[DFT (r2SCAN)] tetragonal ThIr2Si2 (#129), neutral B(i), relative to the pure elements, supercell of 30 atoms: ΔE_f = 1.71 eV
[DFT (r2SCAN)] tetragonal Cu2NiSnSe4 (CNTSe) (#82), Bi(Sn), substituted fraction x = 1/4: substitution energy = 0.74 eV
[PBE+D3] chalcopyrite cadmium tin arsenide (#122), (110) surface, 8.6 Å thick layer: CBM depth below vacuum = 4.13 eV; vs experiment: CdSnAs2 (I-42d): electron affinity = 4.9 eV
[DFT-PBEsol] orthorhombic Sr3SnHfTiO9 (#38): crystal density = 6.395 g cm⁻³, mean NN distance = 2.121 Å, unit-cell edge length a = 4.032 Å, unit cell dimension b = 5.674 Å, length of lattice vector c = 17.07 Å, mean bond length at the Ti site for 6-fold coordination = 1.963 Å
[DFT-PBEsol] hexagonal Pd2As, (10-10) surface, 11.6 Å thick layer: work function φ = 4.87 eV
[DFT-PBE] orthorhombic Ge2N2O (#36): calculated VBM–CBM gap = 2.48 eV
[r2SCAN+rVV10] monoclinic YCI (#12), isolated sheet, 1L: electronic DOS in a window of about ±0.2 eV centered on the Fermi energy = 0.297 states/eV per atom
[DFT-PBEsol] orthorhombic WNbVMoO10 (#25): crystal density = 5.131 g cm⁻³, mean NN distance = 1.772 Å, unit-cell edge length a = 6.879 Å, unit cell dimension b = 6.890 Å, length of lattice vector c = 3.985 Å, average nearest-neighbor distance for vanadium atoms = 1.635 Å